- fluorine-functionalized amorphous HfO$_{2}$ at a coverage of 6.7 F/nm², reaction C4H9S* → C4H8 + S* + H* at a full inhibitor layer of butanethiol (bound by BuSH + F* → C4H9S* + HF; 4.2 per nm²), 1.19 nm² supercell: transition-state theory on rev-vdW-DF2//r2SCAN+rVV10 (remark: r2SCAN+rVV10 missed its lab check on layers' densities and losses; one patch of a glass that a learned potential made; the slab has a lower form) k$_{B}$ T² d ln k$_{fwd}$/dT at 250 °C 2.04 eV, base-10 logarithm of the forward rate constant in s⁻¹ at 250 °C -6.5, log10(k$_{rev}$/s⁻¹) at 250 °C 2.6, E$_{a}$,des of the gaseous product at 250 °C (Arrhenius) 0.36 eV, log10(k$_{des}$/s⁻¹) of the gaseous product at 250 °C 12.7